Calculated properties

Q: What does r2SCAN with spin–orbit coupling give for Y2O2Te [Fddd]?
A: The VB spin splitting is 0.00 meV, the VB spin-splitting coefficient α is 0.00 eV Å, the spin-splitting energy ΔE (CB) is 0.00 meV and the conduction-band spin-splitting coefficient α is 0.00 eV Å.

Q: What does r2SCAN with spin–orbit coupling give for F1 N1 Zn2 [I-42d, tetragonal]?
A: The VB spin splitting is 8 meV and the spin-splitting energy ΔE (CB) is 0.00 meV.

Q: What does r2SCAN with spin–orbit coupling give for C17H17ClN2O2 [Pc]?
A: The VB spin splitting is 0.00 meV and the spin-splitting energy ΔE (CB) is 0.00 meV.

Q: What does r2SCAN with spin–orbit coupling give for Cl2 Li1 O2 V1 [P2$_1$, monoclinic]?
A: The VB spin splitting is 5 meV and the spin-splitting energy ΔE (CB) is 0.00 meV.